DFT results

compound; symmetry; system; functional; average volume per atom [Å³ per atom]
Rh3Co7; P3m1, trigonal; -2% equibiaxial strain in (0001); PET-OMat-S (machine-learned potential); 11.6
TiMoAl6; C2/m, monoclinic; -; PET-OMat-S (machine-learned potential); 15.4